Computed values

Q: What does r2SCAN give for W_Al at the Σ5 (310)[001] STGB of CsCl-type RhAl (substituting for Al 1.3 Å from the boundary plane, one solute atom per 0.84 nm²) (remark: not checked against measurements)?
A: The segregation energy E<sub>seg</sub> (zero: solute substituting in bulk RhAl, negative: bound) is -0.73 eV.